Simulation summary

transition-state theory on HSE06-D3(BJ)//r2SCAN+rVV10 run on monoclinic HfO₂(1̄11) hydroxylated to 2.3 OH/nm² at terminal sites and 2.3 OH/nm² at bridging sites, tetrakis(dimethylamido)hafnium adsorbed on a full inhibitor layer of aniline (bound by aniline + OH* → C6H6N* + H2O; 4.6 per nm²), 1.31 nm² periodic slab, gas held at 10 Pa (remark: not checked against measurements; with estimated vibrations) finished: log10(equilibrium coverage) of the molecularly adsorbed species at 250 °C, as a fraction of sites and with reactions neglected = -9.4